CdAg2GeS4 [Pna21] was studied in DFT (r2SCAN) (remark: signs depend on the cell's orientation), where its electronic contribution to the Pockels coefficient r33 equals 2.31 pm/V, its electronic contribution to the Pockels coefficient r13 equals -1.02 pm/V, its electronic contribution to the Pockels coefficient r23 equals -0.69 pm/V, its electronic contribution to the Pockels coefficient r51 equals -0.98 pm/V and its electronic contribution to the Pockels coefficient r42 equals -0.67 pm/V.

CaBi2PdO6 [R3] was studied in DFT (r2SCAN) (remark: signs depend on the cell's orientation), where its electronic contribution to the Pockels coefficient r51 equals 0.82 pm/V, its electronic contribution to the Pockels coefficient r11 equals -1.02 pm/V, its electronic contribution to the Pockels coefficient r13 equals 0.76 pm/V, its electronic contribution to the Pockels coefficient r41 equals 0.00 pm/V, its electronic contribution to the Pockels coefficient r33 equals -1.18 pm/V and its electronic contribution to the Pockels coefficient r22 equals 2.60 pm/V.

ordered Mg0.5Cd0.5Se [Cm] was studied in r2SCAN and r2SCAN+rVV10 (remark: signs depend on the cell's orientation), where its electronic contribution to the Pockels coefficient r13 equals 1.15 pm/V, its electronic contribution to the Pockels coefficient r51 equals 1.15 pm/V, its electronic contribution to the Pockels coefficient r33 equals -0.74 pm/V, its electronic contribution to the Pockels coefficient r62 equals -0.79 pm/V, its electronic contribution to the Pockels coefficient r21 equals -0.81 pm/V and its electronic contribution to the Pockels coefficient r11 equals 0.78 pm/V.

Within DFT (r2SCAN), Dy4Na5Si4O16F [I-4] (remark: signs depend on the cell's orientation) is found to have an electronic contribution to the Pockels coefficient r63 of 0.00 pm/V, an electronic contribution to the Pockels coefficient r41 of 0.00 pm/V, an electronic contribution to the Pockels coefficient r13 of 0.05 pm/V and an electronic contribution to the Pockels coefficient r51 of 0.05 pm/V.

YAB (YAl3(BO3)4) [R32] was studied in DFT (r2SCAN) (remark: signs depend on the cell's orientation), where its electronic contribution to the Pockels coefficient r11 equals 0.74 pm/V and its electronic contribution to the Pockels coefficient r41 equals 0.00 pm/V.

ABW-type AlRbSiO4 was studied in DFT (r2SCAN) (remark: signs depend on the cell's orientation), where its electronic contribution to the Pockels coefficient r23 equals -0.31 pm/V, its electronic contribution to the Pockels coefficient r42 equals -0.31 pm/V, its electronic contribution to the Pockels coefficient r13 equals 0.00 pm/V, its electronic contribution to the Pockels coefficient r33 equals 0.18 pm/V and its electronic contribution to the Pockels coefficient r51 equals 0.00 pm/V.

MgSnAsP [I212121] was studied in r2SCAN and r2SCAN+rVV10 (remark: signs depend on the cell's orientation), where its electronic contribution to the Pockels coefficient r63 equals -4.01 pm/V, its electronic contribution to the Pockels coefficient r41 equals -3.75 pm/V and its electronic contribution to the Pockels coefficient r52 equals -3.74 pm/V.

GaBaF5 [P212121] was studied in DFT (r2SCAN) (remark: signs depend on the cell's orientation), where its electronic contribution to the Pockels coefficient r52 equals -0.08 pm/V, its electronic contribution to the Pockels coefficient r41 equals -0.07 pm/V and its electronic contribution to the Pockels coefficient r63 equals -0.08 pm/V.

Si3As4 [P-43m] was studied in DFT (r2SCAN) (remark: signs depend on the cell's orientation), where its electronic contribution to the Pockels coefficient r41 equals -4.07 pm/V.

InAlSb2 [P-4m2] was studied in r2SCAN and r2SCAN+rVV10 (remark: signs depend on the cell's orientation), where its electronic contribution to the Pockels coefficient r51 equals 3.77 pm/V and its electronic contribution to the Pockels coefficient r13 equals 3.76 pm/V.

Cu3NbSe3S [R3m] was studied in DFT (r2SCAN) (remark: signs depend on the cell's orientation), where its electronic contribution to the Pockels coefficient r33 equals 1.06 pm/V, its electronic contribution to the Pockels coefficient r22 equals -0.92 pm/V, its electronic contribution to the Pockels coefficient r51 equals -0.37 pm/V and its electronic contribution to the Pockels coefficient r13 equals -0.36 pm/V.

ZnMo2O7 [P21] was studied in DFT (r2SCAN) (remark: signs depend on the cell's orientation), where its electronic contribution to the Pockels coefficient r22 equals -0.95 pm/V, its electronic contribution to the Pockels coefficient r43 equals 0.42 pm/V, its electronic contribution to the Pockels coefficient r41 equals -0.10 pm/V, its electronic contribution to the Pockels coefficient r12 equals -0.19 pm/V, its electronic contribution to the Pockels coefficient r61 equals -0.20 pm/V and its electronic contribution to the Pockels coefficient r52 equals -0.10 pm/V.